Calculated properties

formula  space group  system  theory  remark  result
MgCdS2  R3m  (11-20) surface, 10.2 Å film  HSE06  -  mean distance to the closest neighbouring atom 2.440 Å; slab thickness between the outermost nuclei 8.630 Å; minimum interatomic distance 2.352 Å
ZnPt5As  P4/mmm  neutral Zn-on-As antisite, pure-element reservoirs, 28-atom supercell  r²SCAN+D3(BJ)+SOC  doubtful: it includes the strain energy of another functional's geometry  defect formation enthalpy ΔHf 0.8 eV
VZr2Hf4Sb2  Amm2  -  PBEsol  -  enthalpy of formation -0.4 eV per atom
Cd4FeOTe4  I-4  -  PBEsol  -  average volume per atom 28 Å³ per atom
PbGe3STe2Se  Cm  -  LDA  -  average volume per atom 25 Å³ per atom
CdS (cadmium sulphide)  R3m  neutral S-site vacancy (site 5 of 5), 40-atom simulation cell, S-rich chemical potentials  HSE06  -  defect formation enthalpy ΔHf 3.2 eV
NiMgO3  R-3  -  r²SCAN+rVV10  doubtful  harmonic average of the effective mass of holes over crystal directions 5.231 mₑ
Ga3Ni9BC2  P-3m1  -  r²SCAN  -  density of states N(E) averaged over approximately EF ± 0.4 eV 0.510 states/eV per atom
Cd4MgO5  -  (001)-cut slab, approximately 9 Å thick  HSE06  -  calculated minimum direct band gap 1.931 eV
BaCaPt2Ga2  P-3m1  neutral Ca-on-Ga antisite, 24-atom cell  HSE06  -  density of states N(E) averaged over approximately EF ± 0.4 eV 0.491 states/eV per atom
Cs2KInF4  Cm  -  HSE06  -  enthalpy of formation -2.5 eV per atom
Nb6Mo5Ge  Immm  (001) surface, 20.3 Å film  r²SCAN  -  electron work function 4.8 eV
TiAl  Pmma  Zr substituting for Ti (next to 6 Al and 6 Ti), 1 in 16  r²SCAN  -  cell length a 5.837 Å; unit-cell edge length b 3.922 Å; lattice parameter c 5.744 Å; average distance from the impurity site to the 12 nearest atoms 2.892 Å; volume change per atom 1.180 %
Al2Co3Si  P4/mmm  (110) surface plane, 7.9 Å thick  HISS  -  calculated energy band gap 0.0 eV
Li2HfCl6 (lithium hafnium chloride)  R-3  -  r²SCAN+D3(BJ)  doubtful  electron effective mass m* 2.95 mₑ
VMgI4  R-3m  substitutional Sc on the Mg site, on 1 of 4 sublattice sites  r²SCAN+D3(BJ)  -  cell spin magnetic moment 13 μ_B; largest local spin magnetic moment μ_spin 2.827 μ_B